Task: estimate the r2SCAN+rVV10 result for Ca3PtBi2 (space group Pnma).
Answer: mean Bader charge (Ca) 1.38 e, mean Bader charge (Pt) -1.44 e and mean Bader charge (Bi) -1.35 e

Task: estimate the r2SCAN result for BaSrH2Cl2 (space group P4mm).
Answer: mean Bader charge (Ba) 1.51 e, mean Bader charge (Sr) 1.59 e, mean Bader charge (H) -0.72 e and mean Bader charge (Cl) -0.83 e

Task: estimate the r2SCAN result for CaNiPd (space group Imma).
Answer: mean Bader charge (Ca) 1.32 e, mean Bader charge (Ni) -0.42 e and mean Bader charge (Pd) -0.90 e

Task: estimate the r2SCAN result for Cu2SnS3 (space group Fdd2).
Answer: mean Bader charge (Cu) 0.54 e, mean Bader charge (Sn) 1.47 e and mean Bader charge (S) -0.85 e

Task: estimate the r2SCAN result for NaGaOSe (space group Pmc21).
Answer: mean Bader charge (Na) 0.87 e, mean Bader charge (Ga) 1.54 e, mean Bader charge (O) -1.36 e and mean Bader charge (Se) -1.04 e

Task: estimate the r2SCAN+U result for NiFe2(PO4)3 (space group R-3c).
Answer: mean Bader charge (Ni) 1.47 e, mean Bader charge (Fe) 2.07 e, mean Bader charge (P) 3.90 e and mean Bader charge (O) -1.44 e

Q: What does r2SCAN+rVV10 give for CdPdCl4 (space group P2_1/c)?
A: The mean Bader charge (Cd) is 1.21 e, the mean Bader charge (Pd) is 0.70 e and the mean Bader charge (Cl) is -0.48 e.

Task: estimate the r2SCAN result for Ag2Au2Sn (space group P4/mbm).
Answer: mean Bader charge (Ag) 0.18 e, mean Bader charge (Au) -0.44 e and mean Bader charge (Sn) 0.51 e

Q: What does r2SCAN give for EuHg3 (space group P6_3/mmc)?
A: The mean Bader charge (Eu) is 1.37 e and the mean Bader charge (Hg) is -0.46 e.

Q: What does r2SCAN+rVV10 give for Ca4SnBiH (space group Cmcm)?
A: The mean Bader charge (Ca) is 1.35 e, the mean Bader charge (Sn) is -2.49 e, the mean Bader charge (Bi) is -2.09 e and the mean Bader charge (H) is -0.84 e.

Task: estimate the r2SCAN result for Mg2Ni6BC (space group Fm-3m).
Answer: mean Bader charge (Mg) 1.60 e, mean Bader charge (Ni) -0.27 e, mean Bader charge (B) -0.50 e and mean Bader charge (C) -1.10 e

Task: estimate the r2SCAN result for Rb2BiSbO4 (space group C2).
Answer: mean Bader charge (Rb) 0.84 e, mean Bader charge (Bi) 1.71 e, mean Bader charge (Sb) 1.79 e and mean Bader charge (O) -1.30 e

Q: What does r2SCAN give for LaZn (space group Pmma)?
A: The mean Bader charge (La) is 1.09 e and the mean Bader charge (Zn) is -1.09 e.

Q: What does r2SCAN give for ErYO2(OH)2 (space group Pm)?
A: The mean Bader charge (Er) is 2.20 e, the mean Bader charge (Y) is 2.24 e, the mean Bader charge (O) is -1.39 e and the mean Bader charge (H) is 0.56 e.

Q: What does r2SCAN give for La2Mg2In3 (space group Cmcm)?
A: The mean Bader charge (La) is 1.36 e, the mean Bader charge (Mg) is 1.35 e and the mean Bader charge (In) is -1.81 e.

Task: estimate the r2SCAN result for K2MgPuO6 (space group Fm-3m).
Answer: mean Bader charge (K) 0.85 e, mean Bader charge (Mg) 1.77 e, mean Bader charge (Pu) 2.81 e and mean Bader charge (O) -1.05 e